Simulation summary

| crystal | space group | system | theory | result |
|---|---|---|---|---|
| RbMo₂Br₄Cl₃ | P2/c, monoclinic | - | r2SCAN+rVV10 | formation energy -1.23 eV per atom |
| TlCr₅Se₈ | C2/m, monoclinic | - | r2SCAN fit to orders | magnon bandwidth by the fit to orders 71 meV; Curie-Weiss temperature by the fit to orders 240 K; spin-wave stiffness by the fit to orders 71 meV Å² |
| CsMn₂SbS | I4mm, tetragonal | transition: Néel | r2SCAN+rVV10 fit to orders, mean field | mean-field Néel temperature by the fit to orders 1371 K |
| CsCu₃Se₂ | P3̄m1, trigonal | - | GGA-PBE | formation energy -0.46 eV per atom |